Cs1 Pu1 Se3 Sn1 in P2_1/m, no. 11 | r²SCAN+rVV10 | mean atoms-in-molecules (AIM) basin volume for Cs: 39.2 Å3 | mean atoms-in-molecules (AIM) basin volume for Pu: 21.6 Å3 | mean atoms-in-molecules (AIM) basin volume for Sn: 25.7 Å3 | mean atoms-in-molecules (AIM) basin volume for Se: 38.9 Å3
Co2 Cr1 Fe1 in P4/mmm, no. 123 | r²SCAN | mean atoms-in-molecules (AIM) basin volume for Cr: 10.2 Å3 | mean atoms-in-molecules (AIM) basin volume for Fe: 11.4 Å3 | mean atoms-in-molecules (AIM) basin volume for Co: 12.0 Å3
Ag2 Ba1 Ga1 in P6_3/mmc, no. 194 | r²SCAN | mean atoms-in-molecules (AIM) basin volume for Ba: 31.0 Å3 | mean atoms-in-molecules (AIM) basin volume for Ag: 25.4 Å3 | mean atoms-in-molecules (AIM) basin volume for Ga: 24.4 Å3
Cu in Im-3m | r²SCAN | mean atoms-in-molecules (AIM) basin volume for Cu: 11.5 Å3
Cu1 Ni5 Ti4 in P4/mmm, no. 123 | r²SCAN | mean atoms-in-molecules (AIM) basin volume for Ti: 9.9 Å3 | mean atoms-in-molecules (AIM) basin volume for Ni: 15.4 Å3 | mean atoms-in-molecules (AIM) basin volume for Cu: 11.9 Å3
ordered V3W0.5Mo1.5 in P2_1/m, no. 11 | r²SCAN | mean atoms-in-molecules (AIM) basin volume for V: 11.2 Å3 | mean atoms-in-molecules (AIM) basin volume for W: 20.0 Å3 | mean atoms-in-molecules (AIM) basin volume for Mo: 18.2 Å3
As1 Br6 Cs2 Na1 in Fm-3m, no. 225 | r²SCAN+rVV10 | mean atoms-in-molecules (AIM) basin volume for Cs: 39.0 Å3 | mean atoms-in-molecules (AIM) basin volume for Na: 9.0 Å3 | mean atoms-in-molecules (AIM) basin volume for As: 15.4 Å3 | mean atoms-in-molecules (AIM) basin volume for Br: 38.2 Å3
Y12Rh6In in Im-3 | r²SCAN | mean atoms-in-molecules (AIM) basin volume for Y: 20.0 Å3 | mean atoms-in-molecules (AIM) basin volume for Rh: 30.1 Å3 | mean atoms-in-molecules (AIM) basin volume for In: 49.6 Å3
O3 Sr1 V1 in P-1, no. 2 | r²SCAN+U | mean atoms-in-molecules (AIM) basin volume for Sr: 17.7 Å3 | mean atoms-in-molecules (AIM) basin volume for V: 7.6 Å3 | mean atoms-in-molecules (AIM) basin volume for O: 15.6 Å3
SrSb in P63/mmc | r²SCAN+rVV10 | mean atoms-in-molecules (AIM) basin volume for Sr: 22.0 Å3 | mean atoms-in-molecules (AIM) basin volume for Sb: 51.6 Å3
Fe4 Ge1 in P-1, no. 2 | r²SCAN | mean atoms-in-molecules (AIM) basin volume for Fe: 11.4 Å3 | mean atoms-in-molecules (AIM) basin volume for Ge: 14.9 Å3
spinel LiCrGeO4 in Imma, no. 74 | r²SCAN+U | mean atoms-in-molecules (AIM) basin volume for Li: 3.1 Å3 | mean atoms-in-molecules (AIM) basin volume for Cr: 7.8 Å3 | mean atoms-in-molecules (AIM) basin volume for Ge: 6.2 Å3 | mean atoms-in-molecules (AIM) basin volume for O: 13.1 Å3
Ca1 Ge3 Ni1 in Cmmm, no. 65 | r²SCAN | mean atoms-in-molecules (AIM) basin volume for Ca: 13.4 Å3 | mean atoms-in-molecules (AIM) basin volume for Ni: 15.2 Å3 | mean atoms-in-molecules (AIM) basin volume for Ge: 21.2 Å3
BiCrS2 in P2/c | r²SCAN | mean atoms-in-molecules (AIM) basin volume for Bi: 31.1 Å3 | mean atoms-in-molecules (AIM) basin volume for Cr: 9.6 Å3 | mean atoms-in-molecules (AIM) basin volume for S: 23.7 Å3
C10H8Br2CdN2 in C2/c, no. 15 | r²SCAN+rVV10 | mean atoms-in-molecules (AIM) basin volume for N: 14.0 Å3 | mean atoms-in-molecules (AIM) basin volume for H: 6.6 Å3 | mean atoms-in-molecules (AIM) basin volume for Cd: 16.5 Å3 | mean atoms-in-molecules (AIM) basin volume for C: 10.2 Å3 | mean atoms-in-molecules (AIM) basin volume for Br: 38.7 Å3
Cu1 Si1 Sr2 in R3m, no. 160 | r²SCAN+rVV10 | mean atoms-in-molecules (AIM) basin volume for Sr: 36.6 Å3 | mean atoms-in-molecules (AIM) basin volume for Cu: 21.6 Å3 | mean atoms-in-molecules (AIM) basin volume for Si: 30.7 Å3
Ba4 Ge1 Pd3 in Pmm2, no. 25 | r²SCAN | mean atoms-in-molecules (AIM) basin volume for Ba: 30.7 Å3 | mean atoms-in-molecules (AIM) basin volume for Pd: 32.7 Å3 | mean atoms-in-molecules (AIM) basin volume for Ge: 33.4 Å3
F11 Nb2 Sr1 in Ibam, no. 72 | r²SCAN | mean atoms-in-molecules (AIM) basin volume for Sr: 16.3 Å3 | mean atoms-in-molecules (AIM) basin volume for Nb: 9.4 Å3 | mean atoms-in-molecules (AIM) basin volume for F: 14.8 Å3
Ir1 Ti1 Zn2 in P2_1/m, no. 11 | r²SCAN | mean atoms-in-molecules (AIM) basin volume for Ti: 9.5 Å3 | mean atoms-in-molecules (AIM) basin volume for Ir: 21.7 Å3 | mean atoms-in-molecules (AIM) basin volume for Zn: 13.1 Å3
F18 P2 Pb1 Xe3 in C2/m, no. 12 | r²SCAN+rVV10 | mean atoms-in-molecules (AIM) basin volume for Pb: 18.7 Å3 | mean atoms-in-molecules (AIM) basin volume for P: 2.2 Å3 | mean atoms-in-molecules (AIM) basin volume for Xe: 32.2 Å3 | mean atoms-in-molecules (AIM) basin volume for F: 14.3 Å3
Cs1 Nb1 Np1 O6 in Imma, no. 74 | r²SCAN+U | mean atoms-in-molecules (AIM) basin volume for Cs: 39.0 Å3 | mean atoms-in-molecules (AIM) basin volume for Np: 14.0 Å3 | mean atoms-in-molecules (AIM) basin volume for Nb: 8.9 Å3 | mean atoms-in-molecules (AIM) basin volume for O: 15.5 Å3
In5 Ti1 Zr6 in P2/m, no. 10 | r²SCAN | mean atoms-in-molecules (AIM) basin volume for Zr: 19.0 Å3 | mean atoms-in-molecules (AIM) basin volume for Ti: 16.4 Å3 | mean atoms-in-molecules (AIM) basin volume for In: 26.2 Å3
hexavanadium tridecaoxide (V6O13) in Cm, no. 8 | r²SCAN+U | mean atoms-in-molecules (AIM) basin volume for V: 6.9 Å3 | mean atoms-in-molecules (AIM) basin volume for O: 13.3 Å3
Nb2 Ni1 P1 in P2_1/m, no. 11 | r²SCAN | mean atoms-in-molecules (AIM) basin volume for Nb: 14.2 Å3 | mean atoms-in-molecules (AIM) basin volume for Ni: 13.3 Å3 | mean atoms-in-molecules (AIM) basin volume for P: 16.1 Å3
DyPtP in P-6m2 | r²SCAN | mean atoms-in-molecules (AIM) basin volume for Dy: 15.4 Å3 | mean atoms-in-molecules (AIM) basin volume for Pt: 22.7 Å3 | mean atoms-in-molecules (AIM) basin volume for P: 18.6 Å3
La2 Pd4 Si3 Zn1 in P-4m2, no. 115 | r²SCAN | mean atoms-in-molecules (AIM) basin volume for La: 21.0 Å3 | mean atoms-in-molecules (AIM) basin volume for Pd: 20.4 Å3 | mean atoms-in-molecules (AIM) basin volume for Zn: 13.7 Å3 | mean atoms-in-molecules (AIM) basin volume for Si: 16.1 Å3
Ba2 Cu1 I1 O2 in P2_1/m, no. 11 | r²SCAN+rVV10 | mean atoms-in-molecules (AIM) basin volume for Ba: 28.0 Å3 | mean atoms-in-molecules (AIM) basin volume for Cu: 22.9 Å3 | mean atoms-in-molecules (AIM) basin volume for O: 17.2 Å3 | mean atoms-in-molecules (AIM) basin volume for I: 54.0 Å3
Si1 Ta4 Te4 in Pbam, no. 55 | r²SCAN+rVV10 | mean atoms-in-molecules (AIM) basin volume for Ta: 15.4 Å3 | mean atoms-in-molecules (AIM) basin volume for Si: 14.2 Å3 | mean atoms-in-molecules (AIM) basin volume for Te: 39.8 Å3
Co2 Pd1 Ti3 in P4/mmm, no. 123 | r²SCAN | mean atoms-in-molecules (AIM) basin volume for Ti: 10.2 Å3 | mean atoms-in-molecules (AIM) basin volume for Co: 16.7 Å3 | mean atoms-in-molecules (AIM) basin volume for Pd: 20.4 Å3
Ag6 Mg1 Mo10 O33 in P1, no. 1 | r²SCAN+U | mean atoms-in-molecules (AIM) basin volume for Ag: 18.8 Å3 | mean atoms-in-molecules (AIM) basin volume for Mg: 5.4 Å3 | mean atoms-in-molecules (AIM) basin volume for Mo: 9.4 Å3 | mean atoms-in-molecules (AIM) basin volume for O: 14.2 Å3
Al1 Co6 Y12 in Im-3, no. 204 | r²SCAN | mean atoms-in-molecules (AIM) basin volume for Y: 20.1 Å3 | mean atoms-in-molecules (AIM) basin volume for Co: 26.2 Å3 | mean atoms-in-molecules (AIM) basin volume for Al: 45.6 Å3
ordered Ba0.5Sr0.5Au5 in Pmmm, no. 47 | r²SCAN | mean atoms-in-molecules (AIM) basin volume for Ba: 25.0 Å3 | mean atoms-in-molecules (AIM) basin volume for Sr: 19.1 Å3 | mean atoms-in-molecules (AIM) basin volume for Au: 21.7 Å3